DFT results

HSE predicts that TiZr₂C₂ in Immm, No. 71 (remark: without LO-TO splitting) has an ω_max(Γ) of 630 cm⁻¹.

PET-OMat-S (machine-learned potential) gives BaLaPd₂As₂ in P3̄m1, No. 164 (remark: without LO-TO splitting) an ω_max(Γ) of 191 cm⁻¹.

MACE-MPA-0 (machine-learned potential) gives La₄TiZrO₁₀ in Amm2, No. 38 (remark: without LO-TO splitting) an ω_max(Γ) of 666 cm⁻¹.

PET-OMat-S (machine-learned potential) gives NpTe in Fm3̄m, No. 225 (remark: without LO-TO splitting) an ω_max(Γ) of 145 cm⁻¹.

GGA-PBEsol predicts that Mg₂BeCd₃Se₆ in P3m1, No. 156 (remark: without LO-TO splitting) has an ω_max(Γ) of 522 cm⁻¹.

PET-MAD-S 1.6 (machine-learned potential) gives Cd₂Pb₂Se₃Te in P3m1, No. 156 (remark: without LO-TO splitting) an ω_max(Γ) of 176 cm⁻¹.

GGA-PBEsol predicts that NbPd5Si in P4/mmm (remark: without LO-TO splitting) has an ω_max(Γ) of 361 cm⁻¹.

HSE06+D3 gives HgF in I4/mmm, No. 139 (at 1.5 GPa) (remark: without LO-TO splitting) an ω_max(Γ) of 350 cm⁻¹.

PET-OMAD-S (machine-learned potential) predicts that CdSn3S4 in R-3m (remark: without LO-TO splitting) has an ω_max(Γ) of 236 cm⁻¹.

PET-OMat-S (machine-learned potential) gives TiCu₂Al in P6₃/mmc, No. 194 (remark: without LO-TO splitting) an ω_max(Γ) of 342 cm⁻¹.

SevenNet-0 (machine-learned potential) gives Zr₆FeBi₂ in P6̄2m, No. 189 (remark: without LO-TO splitting) an ω_max(Γ) of 177 cm⁻¹.

PET-OMat-S (machine-learned potential) gives VNiGa in P63/mmc (remark: without LO-TO splitting) an ω_max(Γ) of 269 cm⁻¹.

DFT-LDA gives Si3Ge5 in P-43m (remark: without LO-TO splitting) an ω_max(Γ) of 404 cm⁻¹.

rVV10 gives C₁₀H₁₆N₂O₂ in P1̄, No. 2 (at 1.5 GPa) (remark: without LO-TO splitting) an ω_max(Γ) of 3333 cm⁻¹.

MACE-MPA-0 (machine-learned potential) predicts that MnIr₂ in C2/m, No. 12 (remark: not the ground state; without LO-TO splitting) has an ω_max(Γ) of 206 cm⁻¹.

GGA-PBEsol gives TaNbIr₁₀ in C2/m, No. 12 (remark: without LO-TO splitting) an ω_max(Γ) of 227 cm⁻¹.

r²SCAN gives RbIn2GaI4 in P2/m (remark: without LO-TO splitting) an ω_max(Γ) of 94 cm⁻¹.

HSE predicts that TlAlF₆ in R3̄, No. 148 (remark: without LO-TO splitting) has an ω_max(Γ) of 631 cm⁻¹.

SevenNet-l3i5 (machine-learned potential) gives KZr₃O₆ in Cm, No. 8 (remark: without LO-TO splitting) an ω_max(Γ) of 522 cm⁻¹.

SevenNet-l3i5 (machine-learned potential) predicts that Y₂GeC in P6₃/mmc, No. 194 (remark: without LO-TO splitting) has an ω_max(Γ) of 377 cm⁻¹.

PET-OMat-S (machine-learned potential) predicts that IrCo2Ni2 in C2/m (remark: without LO-TO splitting) has an ω_max(Γ) of 259 cm⁻¹.

GGA-PBEsol gives Mg₆TeSe₅ in C2/m, No. 12 (remark: without LO-TO splitting) an ω_max(Γ) of 326 cm⁻¹.

MACE-MPA-0 (machine-learned potential) gives CuAgAs₂N₄ in I4̄, No. 82 (remark: without LO-TO splitting) an ω_max(Γ) of 567 cm⁻¹.

PET-MAD-S 1.6 (machine-learned potential) gives SrSiCl₆ in Fm3̄m, No. 225 (remark: without LO-TO splitting) an ω_max(Γ) of 379 cm⁻¹.